## 2H-MoTe2, Sc substitutional on Mo, μi = μi(pure element) for every species
DFT-HSE06 results
remark: a hybrid suits this metal reservoir poorly; not checked against measurements
formation energy with the Fermi level at midgap: -0.99 eV
q minimizing the formation energy E_f(q) at EF = Eg/2 above the VBM: -1 e
formation energy at the VBM for charge state 0: -0.79 eV
formation energy at the VBM for charge state -1: -0.38 eV
formation energy at the VBM for charge state -2: 0.39 eV
formation energy at the VBM for charge state -3: 1.60 eV

## GaAlSb2 (P-4m2), Si on Al's site, an ordered alloy, with the pure elements as reservoirs
DFT-HSE06 results
remark: not checked against measurements
formation energy with the Fermi level at midgap: 1.18 eV
q minimizing the formation energy E_f(q) at EF = Eg/2 above the VBM: 1 e
formation energy at the VBM for charge state +1: 0.63 eV

## luzonite-type Ga0.75Al0.25As, B substitutional on Ga, chemically ordered alloy, elemental reservoirs (Δμi = 0 for all species)
DFT-HSE06 results
remark: not checked against measurements
formation energy with the Fermi level at midgap: 1.72 eV
q minimizing the formation energy E_f(q) at EF = Eg/2 above the VBM: 0.00 e
formation energy at the VBM for charge state 0: 1.72 eV

## zinc-blende AlP (F-43m, #216), Bi substitutional on P, μi = μi(pure element) for every species
rev-vdW-DF2 with HSE06 band edges results
remark: not checked against measurements
formation energy with the Fermi level at midgap: 2.31 eV
q minimizing the formation energy E_f(q) at EF = Eg/2 above the VBM: 0.00 e

## cubic ordered Mg0.75Cd0.25Te (P-43m, #215), Ag substitutional on Cd, chemically ordered alloy, elemental reservoirs (Δμi = 0 for all species)
rev-vdW-DF2 with HSE06 band edges results
remark: not checked against measurements
formation energy with the Fermi level at midgap: 1.09 eV
q minimizing the formation energy E_f(q) at EF = Eg/2 above the VBM: -1 e

## cubic ordered Mg0.125Zn0.875Se (F-43m, #216), Br substitutional on Se, ordered-alloy host, Wyckoff position 16e, coordinated by 3 Zn and 1 Mg (mean bond length 2.47 Å), elemental reservoirs
r²SCAN with HSE06 band edges results
remark: not checked against measurements
formation energy with the Fermi level at midgap: 0.15 eV
q minimizing the formation energy E_f(q) at EF = Eg/2 above the VBM: 1 e

## InAl3P4 (P-43m), Cr on Al's site, an ordered alloy, with the pure elements as reservoirs
r²SCAN with HSE06 band edges results
remark: not checked against measurements
formation energy with the Fermi level at midgap: 1.81 eV
q minimizing the formation energy E_f(q) at EF = Eg/2 above the VBM: 0.00 e

## FeSi-type RuSi (P213), interstitial Li, with the pure elements as reservoirs
rev-vdW-DF2 with HSE06 band edges results
remark: an unsure finite-size correction; a lower state may be missing; not checked against measurements
formation energy with the Fermi level at midgap: 2.63 eV
q minimizing the formation energy E_f(q) at EF = Eg/2 above the VBM: 1 e

## cubic ordered AlSb0.75As0.25 (P-43m, #215), interstitial Mg, chemically ordered alloy, elemental reservoirs (Δμi = 0 for all species)
r²SCAN+rVV10 with HSE06 band edges results
remark: a lower state may be missing; not checked against measurements
formation energy with the Fermi level at midgap: 0.65 eV
q minimizing the formation energy E_f(q) at EF = Eg/2 above the VBM: 2 e

## 4H-SiC (P63mc), interstitial As, with the pure elements as reservoirs
rev-vdW-DF2 with HSE06 band edges results
remark: a lower state may be missing; the guest may have taken a host atom's site; not checked against measurements
formation energy with the Fermi level at midgap: 9.49 eV
q minimizing the formation energy E_f(q) at EF = Eg/2 above the VBM: 1 e

## BiSbTe3 (P2/m), Ni on Bi's site, an ordered alloy, with the pure elements as reservoirs
r²SCAN+rVV10 with HSE06 band edges results
remark: an unsure finite-size correction; not checked against measurements
formation energy with the Fermi level at midgap: 0.86 eV
q minimizing the formation energy E_f(q) at EF = Eg/2 above the VBM: -1 e

## rhombohedral Bi2Te3 (R-3m), interstitial Ti, with the pure elements as reservoirs
r²SCAN+rVV10 with HSE06 band edges results
remark: a lower state may be missing; not checked against measurements
formation energy with the Fermi level at midgap: -0.56 eV
q minimizing the formation energy E_f(q) at EF = Eg/2 above the VBM: 2 e

## rock-salt PbSe, Sb substitutional on Se, μi = μi(pure element) for every species
rev-vdW-DF2 with HSE06 band edges results
remark: not checked against measurements
formation energy with the Fermi level at midgap: 1.65 eV
q minimizing the formation energy E_f(q) at EF = Eg/2 above the VBM: -1 e

## paraguanajuatite (Bi2Se3), Ge substitutional on Bi, μi = μi(pure element) for every species
r²SCAN+rVV10 with HSE06 band edges results
remark: not checked against measurements
formation energy with the Fermi level at midgap: 0.90 eV
q minimizing the formation energy E_f(q) at EF = Eg/2 above the VBM: -1 e

## triclinic ordered GeSe0.75S0.25 (P-1, #2), interstitial Si, atomically ordered alloy, growth limit most favourable to defect formation, silicon chemical potential of -1.06 eV measured from the element
r²SCAN+rVV10 with HSE06 band edges results
remark: a lower state may be missing; not checked against measurements
formation energy with the Fermi level at midgap: 2.92 eV

## monoclinic ordered Ga0.125Al0.875N (Cm, #8), Ca substitutional on Ga, chemically ordered alloy, elemental reservoirs (Δμi = 0 for all species)
DFT-HSE06 results
remark: a lower state may be missing; not checked against measurements
formation energy with the Fermi level at midgap: 1.51 eV
q minimizing the formation energy E_f(q) at EF = Eg/2 above the VBM: -1 e
formation energy at the VBM for charge state +1: 2.72 eV
formation energy at the VBM for charge state 0: 3.10 eV
formation energy at the VBM for charge state -1: 4.13 eV

## tetragonal O4 Sn1 Zn2 (P4_122, #91), Sc substitutional on Sn, μi = μi(pure element) for every species
DFT-HSE06 results
remark: a hybrid suits this metal reservoir poorly; not checked against measurements
formation energy with the Fermi level at midgap: -3.47 eV
q minimizing the formation energy E_f(q) at EF = Eg/2 above the VBM: -1 e
formation energy at the VBM for charge state +1: -3.63 eV
formation energy at the VBM for charge state -1: -1.82 eV

## cubic ordered Ga0.75Al0.25P (P-43m, #215), Mn substitutional on Al, chemically ordered alloy, elemental reservoirs (Δμi = 0 for all species)
rev-vdW-DF2 with HSE06 band edges results
remark: not checked against measurements
formation energy with the Fermi level at midgap: 1.58 eV
q minimizing the formation energy E_f(q) at EF = Eg/2 above the VBM: -1 e

## wurtzite CdSe, Au substitutional on Cd, μi = μi(pure element) for every species
r²SCAN+rVV10 with HSE06 band edges + a polaron self-interaction correction results
remark: not checked against measurements
formation energy with the Fermi level at midgap: 2.51 eV
q minimizing the formation energy E_f(q) at EF = Eg/2 above the VBM: 0.00 e

## Al2SbAs (P-4m2), C on Al's site, an ordered alloy, with the pure elements as reservoirs
r²SCAN+rVV10 with HSE06 band edges results
remark: not checked against measurements
formation energy with the Fermi level at midgap: 4.92 eV
q minimizing the formation energy E_f(q) at EF = Eg/2 above the VBM: 1 e

## CdI2-type HfS2, Rh substitutional on Hf, μi = μi(pure element) for every species
r²SCAN+rVV10 with HSE06 band edges results
remark: not checked against measurements
formation energy with the Fermi level at midgap: 4.51 eV
q minimizing the formation energy E_f(q) at EF = Eg/2 above the VBM: -1 e

## Aurivillius-phase SrBi2Ta2O9 (Cmc2_1, #36), Pt substitutional on Ta, μi = μi(pure element) for every species
rev-vdW-DF2 with HSE06 band edges results
remark: not checked against measurements
formation energy with the Fermi level at midgap: 9.07 eV
q minimizing the formation energy E_f(q) at EF = Eg/2 above the VBM: -1 e

## cubic perovskite SrTiO3, Ce substitutional on Ti, μi = μi(pure element) for every species
rev-vdW-DF2 with HSE06 band edges results
remark: not checked against measurements
formation energy with the Fermi level at midgap: 1.83 eV
q minimizing the formation energy E_f(q) at EF = Eg/2 above the VBM: 0.00 e

## ceria (CeO2) (Fm-3m, #225), Ni substitutional on Ce, μi = μi(pure element) for every species
rev-vdW-DF2 with HSE06 band edges results
remark: not checked against measurements
formation energy with the Fermi level at midgap: 10.40 eV
q minimizing the formation energy E_f(q) at EF = Eg/2 above the VBM: -2 e

## cubic ordered AlSb0.125As0.875 (F-43m, #216), Ba substitutional on Al, ordered-alloy host, Wyckoff position 16e, coordinated by 4 As atoms (mean bond length 2.48 Å), elemental reservoirs
r²SCAN with HSE06 band edges results
remark: not converged with the cell's size; not checked against measurements
formation energy with the Fermi level at midgap: 1.42 eV
q minimizing the formation energy E_f(q) at EF = Eg/2 above the VBM: -1 e

## MgZnO2 (Pmc21), Re on Mg's site, an ordered alloy, with the pure elements as reservoirs
rev-vdW-DF2 with HSE06 band edges results
remark: an unsure finite-size correction; not checked against measurements
formation energy with the Fermi level at midgap: 5.23 eV
q minimizing the formation energy E_f(q) at EF = Eg/2 above the VBM: 3 e

## cubic ordered InAs0.25P0.75 (P-43m, #215), interstitial Ar, chemically ordered alloy, elemental reservoirs (Δμi = 0 for all species)
DFT-HSE06 results
remark: a lower state may be missing; not checked against measurements
formation energy with the Fermi level at midgap: 3.91 eV
q minimizing the formation energy E_f(q) at EF = Eg/2 above the VBM: 0.00 e
formation energy at the VBM for charge state +2: 3.33 eV
formation energy at the VBM for charge state 0: 3.91 eV

## cubic ordered ZnSe0.25S0.75 (P-43m, #215), B substitutional on Zn, chemically ordered alloy, elemental reservoirs (Δμi = 0 for all species)
rev-vdW-DF2 with HSE06 band edges results
remark: not checked against measurements
formation energy with the Fermi level at midgap: 1.95 eV
q minimizing the formation energy E_f(q) at EF = Eg/2 above the VBM: 1 e

## ferroelectric LiTaO3 (R3c, #161), Fe substitutional on Li, μi = μi(pure element) for every species
r²SCAN with HSE06 band edges results
remark: not checked against measurements
formation energy with the Fermi level at midgap: 1.17 eV
q minimizing the formation energy E_f(q) at EF = Eg/2 above the VBM: 2 e

## cubic Ca1 F2 (Fm-3m, #225), Au substitutional on Ca, μi = μi(pure element) for every species
DFT-HSE06 results
remark: not checked against measurements
formation energy with the Fermi level at midgap: 10.00 eV
q minimizing the formation energy E_f(q) at EF = Eg/2 above the VBM: -1 e
formation energy at the VBM for charge state +3: 6.48 eV
formation energy at the VBM for charge state +2: 6.73 eV
formation energy at the VBM for charge state +1: 7.59 eV
formation energy at the VBM for charge state 0: 10.46 eV

## tetragonal ordered In0.5Al0.5P (P-4m2, #115), Y substitutional on Al, μi = μi(pure element) for every species
r²SCAN with HSE06 band edges results
remark: not checked against measurements
formation energy with the Fermi level at midgap: -0.51 eV
q minimizing the formation energy E_f(q) at EF = Eg/2 above the VBM: 0.00 e

## tetragonal perovskite BaTiO3, interstitial K, μi = μi(pure element) for every species
r²SCAN with HSE06 band edges results
remark: the perfect host is probably unstable at 0 K; a lower state may be missing; not checked against measurements
formation energy with the Fermi level at midgap: 4.78 eV
q minimizing the formation energy E_f(q) at EF = Eg/2 above the VBM: 1 e